DFT results

P31c silicon nitride (101̄0)/Fm3̄m potassium fluoride (100) was studied in r2SCAN+rVV10, where its interface separation energy equals 1.49 J/m^2, its shortest film–substrate distance equals 1.63 Å and its interface dipole barrier equals 1.82 eV.
In0.75Al0.25Sb/InAs0.4375Sb0.5625 on In0.75Al0.25Sb(001) was studied in HSE06 with spin–orbit coupling (remark: a layer has next to no gap), where its CBO (InAs₀.₄₃₇₅Sb₀.₅₆₂₅ − In₀.₇₅Al₀.₂₅Sb) equals -0.665 eV, its VBO (In₀.₇₅Al₀.₂₅Sb − InAs₀.₄₃₇₅Sb₀.₅₆₂₅) equals 0.018 eV, its calculated band gap Eg of In₀.₇₅Al₀.₂₅Sb equals 0.529 eV and its calculated band gap Eg of InAs₀.₄₃₇₅Sb₀.₅₆₂₅ equals -0.118 eV.
Within r2SCAN meta-GGA, Ti₅Te₄ on top of c-BN(001) is found to have an interfacial energy of 3.29 J/m^2.
Within r2SCAN+rVV10 with HSE06 band edges, cobalt(0001) in contact with orthorhombic perovskite-type strontium hafnate (001) is found to have an n-SBH of 2.12 eV.
Within r2SCAN+rVV10, Cmcm yttrium monosilicide (010)/Im3̄m molybdenum(111) is found to have an interface separation energy of 3.26 J/m^2, a shortest film–substrate distance of 2.55 Å and a work function difference (YSi minus Mo) of -1.52 eV.
Within r2SCAN meta-GGA, H_i at the Ti₅Si₃(0001)/Si(111) interface (1.95×10¹⁴ cm⁻²) (remark: the contact is strongly strained; an idealized interface; this method failed its lab check) is found to have an interface segregation energy E_seg with respect to bulk Si of -1.68 eV, a bulk-to-interface segregation energy ΔE_seg (Ti₅Si₃ bulk reference) of 0.53 eV and an energy to move the dopant from the silicon interior to the Ti₅Si₃ interior of -2.22 eV.
Within r2SCAN+rVV10, rhodium(001) in contact with β-YF3-type yttrium fluoride (001) (remark: this method failed a lab check: a work of adhesion's change between two substrates) is found to have a work of interfacial separation per unit area of 0.81 J/m^2, a work of adhesion Wad (at most 2γ_metal) of 0.81 J/m^2 and a Young contact angle θY of 137 °.
Fmmm Cs₂P₃(001)/C2/c Bi₂Se₃O₁₀(110) was studied in r2SCAN+rVV10, where its interface separation energy equals 0.57 J/m^2, its shortest film–substrate distance equals 2.43 Å and its interface dipole barrier equals -3.39 eV.
Within r2SCAN+rVV10, Pmc2₁ AlGaN₂(010) [wurtzite (10-10)]/Pm3̄m Ca₃BiN(100) is found to have an interface separation energy of 1.57 J/m^2, a shortest film–substrate distance of 1.87 Å and an interface dipole barrier of 0.58 eV.
Within r2SCAN with HSE06 band edges, Hf₂Cu on top of gallium nitride (0001̄) (remark: this method failed its lab check) is found to have an n-SBH of -0.10 eV and a p-SBH of 3.26 eV.
Within r2SCAN+rVV10, P6̄m2 LiPd(101̄0)/F4̄3m TaRuSb(110) (remark: this method failed a lab check: work of separation) is found to have an interface separation energy of 2.98 J/m^2.
Fm3̄m cesium tellurium chloride (111)/P6₃/mmc molybdenum ditelluride (0001) was studied in r2SCAN+rVV10, where its interface separation energy equals 0.28 J/m^2, its shortest film–substrate distance equals 3.91 Å and its interface dipole barrier equals -0.26 eV.
Within r2SCAN+rVV10, F4̄3m boron nitride (110)/P6̄m2 tungsten mononitride (0001) (remark: this method missed its lab check) is found to have an optical dielectric constant of the film along the surface normal of 4.47.
zirconium disilicide on top of silicon(110), with Sb segregation was studied in r2SCAN meta-GGA, where its interfacial energy equals 1.29 J/m^2.
the I4mm PZT 50/50 (110) [perovskite (100)]/P4̄m2 Ga₂AsP(100) [zincblende (110)] heterojunction was studied in r2SCAN+rVV10 with HSE06 band edges, where its VBO (Pb₂ZrTiO₆ − Ga₂AsP) equals -2.29 eV.
ScIn₃ on top of β-Ga₂O₃(100) was studied in r2SCAN with HSE06 band edges (remark: this method failed its lab check), where its n-SBH equals -0.01 eV and its p-SBH equals 4.20 eV.
Within r2SCAN+rVV10, I4/mmm hafnium dihydride (101)/R3̄m yttrium oxyfluoride (0001) is found to have a shortest film–substrate distance of 2.29 Å and an interface dipole barrier of 1.10 eV.
IrGa on top of gallium nitride (0001) was studied in r2SCAN with HSE06 band edges (remark: this method failed its lab check), where its n-SBH equals 0.22 eV and its p-SBH equals 2.93 eV.
the alumina–PbTa interface was studied in r2SCAN meta-GGA (remark: a learned potential made the glass; this method failed a lab check: effective work function on HfO₂), where its EWF equals 4.323 eV.
β-Al1.5Ga0.5O3/β-Al0.75Ga1.25O3 on β-Al0.5Ga1.5O3(−201) was studied in a dielectric-dependent hybrid with spin–orbit coupling, where its CBO (β-Al₀.₇₅Ga₁.₂₅O₃ − β-Al₁.₅Ga₀.₅O₃) equals -0.643 eV, its calculated band gap Eg of β-Al₁.₅Ga₀.₅O₃ equals 6.791 eV and its calculated band gap Eg of β-Al₀.₇₅Ga₁.₂₅O₃ equals 5.886 eV.
Within HSE06 with spin–orbit coupling, In0.5625Al0.4375As/In0.25Al0.75As0.75Sb0.25 on InP(001) is found to have a CBO (In₀.₂₅Al₀.₇₅As₀.₇₅Sb₀.₂₅ − In₀.₅₆₂₅Al₀.₄₃₇₅As) of 0.461 eV, a VBO (In₀.₅₆₂₅Al₀.₄₃₇₅As − In₀.₂₅Al₀.₇₅As₀.₇₅Sb₀.₂₅) of -0.165 eV, a calculated band gap Eg of In₀.₅₆₂₅Al₀.₄₃₇₅As of 1.293 eV and a calculated band gap Eg of In₀.₂₅Al₀.₇₅As₀.₇₅Sb₀.₂₅ of 1.589 eV.
Pmmn CuTe(001) on Fd-3m C(100) was studied in r2SCAN+rVV10 with HSE06 band edges (remark: this method failed a lab check: a barrier's change between two metals on one substrate), where its n-SBH equals 3.81 eV and its p-SBH equals 1.49 eV.
Within r2SCAN with HSE06 band edges, YGa on top of InAlAs₂(001) (remark: this method failed its lab check) is found to have an n-SBH of 0.34 eV and a p-SBH of 1.02 eV.
diplatinum silicide on top of aluminum nitride (101̄0) was studied in r2SCAN with HSE06 band edges (remark: this method failed its lab check), where its n-SBH equals 2.33 eV and its p-SBH equals 3.28 eV.